Computed values

According to PBE+D3(BJ), Ga3InSe3S [No. 156] (+0.75% biaxial strain in the (0001) plane) has a reciprocal of the direction-averaged inverse hole effective mass of 0.214 m_e, a strain energy E_s of 0.775 meV atom⁻¹ and an avg. in-plane stress (+ = tension) of 0.749 GPa. According to PBE, GaSc2YN4 [No. 8] (at 12 GPa) has a reciprocal of the direction-averaged inverse hole effective mass of 0.528 m_e. According to PBE, TiSiC2 [No. 160] has a reciprocal of the direction-averaged inverse hole effective mass of 1.428 m_e. At the PBE level, Al4GaInN6 [No. 8] (-1% biaxial strain in the (010) plane) shows a reciprocal of the direction-averaged inverse hole effective mass of 0.641 m_e, a strain energy E_s of 2.701 meV atom⁻¹ and an avg. in-plane stress (+ = tension) of -3.603 GPa. At the PBE level, AlYO3 [No. 74] shows a reciprocal of the direction-averaged inverse hole effective mass of 1.008 m_e. According to r2SCAN+D3(BJ), ordered Sc0.5In0.5N [No. 31] (+0.8% uniaxial strain along [001]) has a reciprocal of the direction-averaged inverse hole effective mass of 1.058 m_e, a strain energy E_s of 0.227 meV atom⁻¹ and an applied uniaxial stress (σ > 0 for tension) of 0.618 GPa. According to GLLB-SC, Be4I5Br3 [P1] (remark: doubtful) has a reciprocal of the direction-averaged inverse hole effective mass of 3.127 m_e. According to PBE+D4, Zn4Te2SSe [No. 5] (C2 order) has a reciprocal of the direction-averaged inverse hole effective mass of 0.285 m_e. At the PBEsol level, Zn2STe [R3m] (+1.6% biaxial strain in the (0001) plane, other dimensions held) (remark: doubtful: the gap is so narrow that the bands may be inverted) shows a reciprocal of the direction-averaged inverse hole effective mass of 0.181 m_e. According to PBEsol, ScBN2 [No. 156] has a reciprocal of the direction-averaged inverse hole effective mass of 0.704 m_e. At the r²SCAN level, Ge2SnN4 [Pm] (remark: doubtful) shows a reciprocal of the direction-averaged inverse hole effective mass of 3.522 m_e. At the PBEsol level, Cu3PS3 [No. 161] shows a reciprocal of the direction-averaged inverse hole effective mass of 0.553 m_e. According to optB88-vdW, SnGeSSe [No. 26] (+2% biaxial strain in the (001) plane) has a reciprocal of the direction-averaged inverse hole effective mass of 0.463 m_e, a strain energy E_s of 4.441 meV atom⁻¹ and an avg. in-plane stress (+ = tension) of 1.282 GPa. According to PBE+U, Sn2ScKO6 [No. 25] (remark: doubtful) has a reciprocal of the direction-averaged inverse hole effective mass of 2.829 m_e. According to LDA, TaYCa2F12 [No. 21] (remark: doubtful) has a reciprocal of the direction-averaged inverse hole effective mass of 4.445 m_e. According to PBE, ZrHfSi2O8 [No. 119] (+1% biaxial strain in the (110) plane) has a reciprocal of the direction-averaged inverse hole effective mass of 2.342 m_e, a strain energy E_s of 2.036 meV atom⁻¹ and an avg. in-plane stress (+ = tension) of 3.129 GPa.